Computed values

ordered W₀.₅Mo₀.₅O₃, sheet, +1% in-plane biaxial strain | hybrid DFT (HSE06) (remark: doubtful) | IP: 9.86 eV
MoSeTe, sheet | DFT (LDA) (remark: doubtful) | IP: 4.39 eV